First-principles data

Sc8C4N (space group R-3m, #166), dilute point defect O_N
functional: DFT (r2SCAN)
E_sol at the solubility limit: -0.11 eV
volume change: -1.1 Å³ per solute atom

SrNiSn3 (space group I4mm), dilute Cu solute
functional: DFT (r2SCAN)
remark: it replaces Ni
E_sol at the solubility limit: 0.16 eV
volume change: 6.2 Å³ per solute atom